Compound  Space group  Case  Functional  Remark  Result
Si-I  -  vacancy paired with the F interstitial, overall spin moment 1 μB when the defect charge is 0, 2 μB when it is -1  r²SCAN + one-dimensional multiphonon theory with HSE06 coupling  the spin is unsure; the carrier changes its orbital on the way; from an extrapolated curve; other routes probably dominate; such values missed their lab check badly, and real capture can be far faster  hole capture cross-section σ_p at 300 K via direct multiphonon emission, defect charge q = -1 before capture 1.1e-24 cm²
ZnGaInO4  P2/m  indium–oxygen divacancy, In and O sites in an ordered cation arrangement, the In site with 6 O neighbours (mean distance 2.19 Å), the O site with 3 In + 1 Zn (mean distance 2.12 Å), net moment of 1 μB in charge state 0 and 0 μB in charge state -1  r²SCAN + one-dimensional multiphonon theory with HSE06 coupling  from an extrapolated curve; near or past the s-wave limit, so it only shows fast capture; such values missed their lab check badly, and real capture can be far faster  hole capture cross-section σ_p at 300 K via direct multiphonon emission, defect charge q = -1 before capture 3.2e-14 cm²
β-Si3N4  -  N vacancy, on N bonded to 3 Si at 1.74 Å on average, magnetization 1 μB per cell at charge -2 and 0 μB per cell at charge -3  r²SCAN + one-dimensional multiphonon theory with HSE06 coupling  a lower electronic state was found; the repulsion is overstated; such values missed their lab check badly, and real capture can be far faster  electron capture cross section by direct multiphonon emission at 300 K for the defect in charge state -2 6.8e-23 cm²
alpha-GaN  -  substitutional Si impurity at the N site, overall spin moment 2 μB when the defect charge is +1, 1 μB when it is 0  r²SCAN + one-dimensional multiphonon theory with HSE06 coupling  one charge is never the lowest (negative U); the same atoms are lower as another defect; the carrier changes its orbital on the way; from an extrapolated curve; other routes probably dominate; such values missed their lab check badly, and real capture can be far faster  electron capture cross section by direct multiphonon emission at 300 K for the defect in charge state +1 2.1e-22 cm²
monoclinic HfO2  -  Cu interstitial, overall spin moment 1 μB when the defect charge is 0, 0 μB when it is -1  HISS + one-dimensional multiphonon theory with HSE06 coupling  one charge is never the lowest (negative U); such values missed their lab check badly, and real capture can be far faster  electron capture cross section by direct multiphonon emission at 300 K for the defect in charge state 0 2.6e-14 cm²
4H-SiC  -  Ir interstitial, overall spin moment 0 μB when the defect charge is +3, 1 μB when it is +2  HISS + one-dimensional multiphonon theory with HSE06 coupling  one charge is never the lowest (negative U); from an extrapolated curve; other routes probably dominate; depends on where the coupling is taken; such values missed their lab check badly, and real capture can be far faster  electron capture cross section by direct multiphonon emission at 300 K for the defect in charge state +3 1e-22 cm²
α-quartz SiO2  -  H interstitial paired with the H interstitial, overall spin moment 1 μB when the defect charge is -1, 0 μB when it is -2  r²SCAN + one-dimensional multiphonon theory with HSE06 coupling  one charge is never the lowest (negative U); the pair isn't bound at some charges; one vibration describes it poorly; the repulsion is overstated; depends on where the coupling is taken; such values missed their lab check badly, and real capture can be far faster  electron capture cross section by direct multiphonon emission at 300 K for the defect in charge state -1 3e-21 cm²
monoclinic Ga2O3  -  C interstitial, overall spin moment 1 μB when the defect charge is -1, 0 μB when it is -2  HISS + one-dimensional multiphonon theory with HSE06 coupling  depends on where the coupling is taken; such values missed their lab check badly, and real capture can be far faster  electron capture cross section by direct multiphonon emission at 300 K for the defect in charge state -1 4.8e-21 cm²
alpha-Al2O3  R-3c  substitutional Ru impurity at the Al site, total spin moment of 1 μB in the -2 charge state and 2 μB in the -3 charge state, with a metastable structure in the -2 charge state  HSE06 + one-dimensional multiphonon theory  one charge is never the lowest (negative U); the carrier changes its orbital on the way; other routes probably dominate; such values missed their lab check badly, and real capture can be far faster  electron capture cross section by direct multiphonon emission at 300 K for the defect in charge state -2 2.2e-24 cm²; electron capture cross section by direct multiphonon emission at 450 K for the defect in charge state -2 2.7e-23 cm²; C_n (300 K, direct multiphonon capture, defect charge q = -2 before capture) 4.1e-17 cm³/s; activation energy of the electron capture cross-section near 300 K, charge state -2 0.18 eV